compound; symmetry; experimental value; functional; remark; result
HfInCuSe3; Cmcm, no. 63; -; DFT-HSE06; -; "calculated lowest direct bandgap 1.14 eV; calculated energy gap including spin-orbit interaction 1.09 eV; calculated lowest direct bandgap including spin-orbit interaction 1.12 eV"
C16H12Cl3NO3; P-1, no. 2; -; DFT-HSE06; -; "calculated lowest direct bandgap 3.81 eV; calculated energy gap including spin-orbit interaction 3.79 eV"
CsS2IO8; C2/m, no. 12; -; DFT-HSE06; -; "calculated lowest direct bandgap 4.29 eV; calculated energy gap including spin-orbit interaction 4.05 eV; calculated lowest direct bandgap including spin-orbit interaction 4.29 eV"
Al2Mg2Po5; P-3m1, no. 164; -; r²SCAN+rVV10; -; "calculated lowest direct bandgap 0.13 eV; calculated energy gap including spin-orbit interaction 0.00 eV"
Li2ZnBr4 (lithium tetrabromozincate); Pnma, no. 62; -; DFT-HSE06; -; "calculated lowest direct bandgap 5.15 eV; calculated energy gap including spin-orbit interaction 4.98 eV; calculated lowest direct bandgap including spin-orbit interaction 4.98 eV"
C8H8Br2N4O2Re; C2/c, no. 15; -; DFT-HSE06; -; calculated lowest direct bandgap 1.29 eV
NaLi2CoF6; P1; -; DFT-HSE06; -; calculated lowest direct bandgap 4.31 eV
CuIrK2H6; P-3m1, no. 164; -; DFT-HSE06; -; "calculated lowest direct bandgap 3.15 eV; calculated energy gap including spin-orbit interaction 3.08 eV; calculated lowest direct bandgap including spin-orbit interaction 3.17 eV"
orthorhombic dineodymium trisulfide; -; Nd2S3 (γ, Th3P4-defect structure, I-43d): band gap = 2.5 eV; DFT-HSE06; 4f levels left out; calculated lowest direct bandgap 1.53 eV
Ba2GeSb2; C2/m; -; DFT-HSE06; -; "calculated lowest direct bandgap 0.36 eV; calculated energy gap including spin-orbit interaction 0.18 eV; calculated lowest direct bandgap including spin-orbit interaction 0.26 eV"
Ba3Yb2MoO9; P-3m1; -; DFT-HSE06; -; calculated lowest direct bandgap 3.06 eV
IO2; P21/c; -; DFT-HSE06; -; "calculated lowest direct bandgap 2.95 eV; calculated energy gap including spin-orbit interaction 2.53 eV; calculated lowest direct bandgap including spin-orbit interaction 2.93 eV"